| Crystal | Symmetry | Case | Functional | Remark | Theoretical energy band gap [eV] |
|---|---|---|---|---|---|
| ZnGeO2 | Cmc21 | at 1.5 GPa | HSE06@PBE | doubtful: the step to a band edge, which was taken from another method's bands, may not hold here | 2.35 |